First-principles data

1. Nb3Sb2Te5 [I-43m], W substituting for Nb, 1 in 12: hybrid DFT (HSE06) calculated largest Eg near the Fermi energy 1.147 eV, calculated gap between the highest occupied and lowest unoccupied levels 0.000 eV
2. ZrIr2Cu [P4/mmm]: DFT (r2SCAN) electronic DOS in a window of about ±0.4 eV centered on the Fermi energy 0.700 states/eV per atom
3. PdGeS3, Pd-site Au (Au(Pd)) in a sheet, 1 of 4 replaced: MGGAC (remark: doubtful) calculated largest Eg near the Fermi energy 0.232 eV
4. V5Mn6Si [Cmmm]: PET-OMat-S (machine-learned potential) K0 209 GPa
5. HfNbAu [P4/nmm]: SevenNet-0 (machine-learned potential) lowest zone-centre optic mode frequency (negative when imaginary) 29.86 cm^-1
6. CuSiAsS [R3m], (11-20) face, film 3.8 angstroms in thickness: v2-sregTM calculated band-gap energy 1.37 eV
7. Fr3CsH4O4 [P1]: hybrid DFT (HSE06) elastic-constant Debye temperature TD 109.8 K
8. HfV2O6 [C2/m]: MACE-MPA-0 (machine-learned potential) (remark: without LO-TO splitting) highest optical phonon frequency at Γ 919 cm^-1